CaMg6Zn6 (P6/mmm) by PET-OMAD-S (machine-learned potential) → formation enthalpy -0.13 eV atom⁻¹
LaYAu2Ge2 (Imm2) by BEEF-vdW (remark: doubtful: it includes the strain energy of another functional's geometry) → formation enthalpy -0.76 eV atom⁻¹
AlGeO3 (P-31m) by HSE06 → formation enthalpy -2.35 eV atom⁻¹
ordered GaSe0.25S0.75 (C2/m) by PET-OMat-S+D3(BJ) (machine-learned potential) → formation enthalpy -0.68 eV atom⁻¹